First-principles data

According to r2SCAN+rVV10, a free-standing (100) film of 8 cation layers cut from rock salt (Fm-3m) MgO (2×2 cell, with 4 HF taken up on each face per 35 Å² cell) (remark: not checked against measurements; it may have no barrier to the lower form; sensitive to the arrangement of H; only metastable) has an interlayer relaxation between cation layers 1 and 2 relative to the bulk (numbered from the surface with the higher vacuum level) of 8.1 %, an interlayer relaxation between cation layers 2 and 3 relative to the bulk (numbered from the surface with the higher vacuum level) of -1.0 %, an interlayer relaxation between cation layers 3 and 4 relative to the bulk (numbered from the surface with the higher vacuum level) of 0.3 %, an interlayer relaxation between cation layers 4 and 5 relative to the bulk (numbered from the surface with the higher vacuum level) of 0.1 %, an interlayer relaxation between cation layers 5 and 6 relative to the bulk (numbered from the surface with the higher vacuum level) of 0.1 % and an interlayer relaxation between cation layers 6 and 7 relative to the bulk (numbered from the surface with the higher vacuum level) of -0.1 %.

At the PBE0-D3(BJ)//ωB97X-D3(BJ) level, the gas-phase dissociative electron attachment e⁻ + BH2(SiMe3) → BH(SiMe3)⁻ + H (remark: not checked against measurements) shows a minimum energy thermochemically required for the reaction at 0 K of 3.17 eV.

According to LC-ωPBE-D3(BJ)/SMD//B3LYP-D4, the cleavage by aqueous HF of the Si–O bond in the PSG cluster model SiF$_{3}$-OPO(OH)$_{2}$ (plus 3 explicit H2O, etchant conc. 1 M, proceeding associatively) (remark: this method missed its lab check) has a free energy of the pre-reaction complex with respect to the isolated reactants at 25 °C of -0.3 kJ mol⁻¹, a Gibbs energy of activation for TS1 measured from the separated reactants (Si-F formation and H transfer, 25 °C) of 2.5 kJ mol⁻¹, a free-energy difference at 25 °C (first intermediate, an adduct, minus separated reactants) of -45.0 kJ mol⁻¹, a free energy of the second transition state (formation of the Si–O bond) relative to the isolated reactants at 25 °C of -31.4 kJ mol⁻¹, a ΔG of the second intermediate vs. separated reactants (adduct, 25 °C) of -55.2 kJ mol⁻¹ and a ΔG‡ for H transfer via TS3 measured from the separated reactants at 25 °C of -16.5 kJ mol⁻¹.

According to r2SCAN+rVV10, a substrate-free Hf$_{0.5}$Zr$_{0.5}$O$_{2}$ film with a thickness of 8 cation layers, cut parallel to the (101) plane of the polar Pca21 crystal (c-axis polarization, alternating hafnium and zirconium planes, H$_{2}$O uptake of 5 per 37 Å² per side) (remark: the same calculation in HSE06 missed its lab check; some molecules are loosely bound and turn easily; sensitive to the arrangement of H; the k-mesh can miss a band edge) has an ionisation potential from the bulk valence band maximum at the positively polarised face of 4.62 eV and a bulk-referenced ionization potential of the negatively polarized surface of 8.34 eV.

At the r²SCAN level, V$_\text{Cu}$-mediated Ta$_\text{Cu}$ diffusion in fcc Cu (path: the lowest for long-range travel) (remark: a rival form or path lies close; the same calculation in PBEsol missed its lab check) shows a ΔV$_{m}$ (> 0 if the migration barrier rises under compression) of -0.4 Å³, a strain derivative of the migration barrier for biaxial strain in the (111) plane (tensile positive), minimum over orientations of -32 meV/%, a dE_m/dε for in-plane biaxial strain, (111) plane (ε > 0 in tension, max. over orientations) of 44 meV/%, a lowest (signed) strain coefficient of the migration energy among orientations, under uniaxial tension along [100] of -71 meV/% and a max. dE_m/dε over orientations (uniaxial stress ∥ [100], tensile ε > 0) of 37 meV/%.

At the LAK on r2SCAN geometries level, a Zn atom (neighbours O at 1.92, 1.93, 1.99 and 2.00 Å; H at 2.12 Å; nearest metal Zn at 2.69 Å; 2.12 Å from the defect) at interstitial H (charge 0; as H on metal; nearest metals Zn at 1.7 Å, Zn at 1.8 Å, Zn at 2.1 Å, Zn at 3.0 Å and Zn at 3.1 Å) in non-crystalline In-Zn oxide of metal composition In:Zn = 1:5 (remark: a learned potential made the glass; the structure isn't a minimum in HSE06; the isotropic part lacks core polarization; this form is never the stable one in HSE06) shows a contact hyperfine coupling to the Zn-67 nucleus of -19.7 MHz, a ⁶⁷Zn hyperfine principal value (smallest in magnitude) of -14.2 MHz, a principal ⁶⁷Zn HFCC (middle in magnitude) of -18.8 MHz and a largest-magnitude principal value of the ⁶⁷Zn hyperfine tensor of -26.1 MHz.

At the r²SCAN level, a defect pair of a substitutional palladium impurity at the titanium site and a titanium vacancy in C54 TiSi$_{2}$ (lowest-energy state along the hop path) (remark: a rival form or path lies close; not checked against measurements) shows a P$_{min}$, lowest principal value of the elastic dipole tensor P$_{ij}$ (P > 0 for expansion) of -9.7 eV, an intermediate eigenvalue of the elastic dipole tensor (positive for lattice expansion) of -3.9 eV and a maximum eigenvalue of the elastic dipole tensor P$_{ij}$ (positive = expansive) of 0.4 eV.

According to r²SCAN, an O atom (bonded to 1 Ga and 3 Zn; 3.87 Å from the defect) at an O vacancy holding two H (charge +2; as one H on metal and a hydroxyl; the missing O was bonded to 2 Ga and 1 Zn; nearest metals Ga at 1.8 Å, Zn at 1.9 Å, Ga at 2.0 Å, Ga at 3.2 Å and Ga at 3.4 Å) in amorphous 1:1:4 indium-gallium-zinc oxide (remark: such values missed their lab check; a learned potential made the glass) has a ¹⁷O quadrupolar coupling constant C_Q of 1.68 MHz and a η (EFG) of 0.76.

At the HSE06 level, Li_ad on free-standing ML 2H-MoSe$_{2}$ shows a most stable charge state for E$_{F}$ at midgap of 1 e, a most positive stable charge state of 1 e and a most negative thermodynamically stable charge of 0.00 e.

According to r²SCAN, the Cl-for-O substitution in amorphous Ga-Zn oxide with 2 Ga to every 1 Zn (O site, d(Ga–O) = 1.87, 1.90, 1.94 Å in the defect-free cell) (remark: a learned potential made the glass; not checked against measurements; one site in one model) has an E$_{CBM}$ - E(-/+) of -0.38 eV.

At the PBE0-D3(BJ) level, the gas-phase reaction CoCp(CO)(PH3) → CoCp(CO) + PH3 (remark: this method missed its lab check) shows a bond strength as the dissociation enthalpy at T = 298 K of 83.8 kJ mol⁻¹ and a ΔS of reaction at T = 298 K and p = 1 bar of 169 J/(mol K).

According to HSE06 (relaxed in HSE06), a single F-for-O substitution in an amorphous InGaZnO$_{4}$ model obtained by cooling at 270 K ps⁻¹ (remark: a learned potential made the glass; not checked against measurements; the sites that gave a value needn't be typical) has a standard deviation σ of the site-resolved reaction energies for filling oxygen vacancies of charge 0 from ½F$_{2}$ to give defects of charge +1 with the Fermi level at the bottom of the conduction band of 0.39 eV and a standard deviation σ of the site-resolved reaction energies for filling oxygen vacancies of charge +2 from ½F$_{2}$ to give defects of charge +1 with the Fermi level at the bottom of the conduction band of 0.56 eV.

At the PBEsol on HSE06 geometries level, a substitutional antimony impurity at the silicon site in beta-Si$_{3}$N$_{4}$ in P6$_{3}$/m (charge 0, spin 1/2, about Cs symmetry, nucleus: N with 2 Si at 1.67 to 1.70 Å and 1 Sb at 2.03 Å, 2.03 Å from the atom with the most spin, mean of 2 alike) (remark: this charge is never the stable one) shows an isotropic ¹⁴N hfcc of 67.3 MHz, a ¹⁴N anisotropic hyperfine constant b (A∥ = a + 2b) of 10.4 MHz, an e²Qq/h (¹⁴N) of -1.92 MHz and a N↑ − N↓ in the atom's Voronoi cell of 0.205 electrons.

At the r2SCAN+rVV10 level, fluorinated wz-ZnO(10$\bar{1}$0) (11.9 F/nm²) with adsorbed MoF$_{6}$ (coverage 0.75 per nm², reacted: split into MoOF5 (with O from the surface, on Zn) and F (on Zn), 1 Mo-F bond opened) (remark: not checked against measurements; the surface is metastable, as it has a lower form; other products may be lower) shows an energy of reactive adsorption from the gas phase, negative for exothermic adsorption of -1.88 eV.

According to LAK on r2SCAN geometries, an O atom (bonded to 1 In and 2 Ga at 1.85 to 2.20 Å) in amorphous 1:2:1 indium-gallium-zinc oxide (non-defective cell, melt-quench realization 4) (remark: such values missed their lab check; a learned potential made the glass; the sign means little, as η is near 1) has a ¹⁷O quadrupolar coupling constant C_Q of -3.11 MHz.

According to r²SCAN, an additional B atom in a-Ta$_{2}$N (in one cell, at the most stable site, with nearby atoms Ta 2.24, Ta 2.25, Ta 2.27, Ta 2.42, Ta 2.43, Ta 2.51, Ta 2.78 Å away) (remark: a learned potential made the glass) has a lowest of the three B vibrational frequencies with host atoms fixed of 348 cm⁻¹, a vibrational wavenumber of B in the frozen host (intermediate of three modes) of 599 cm⁻¹ and a highest of the three B vibrational frequencies with host atoms fixed of 659 cm⁻¹.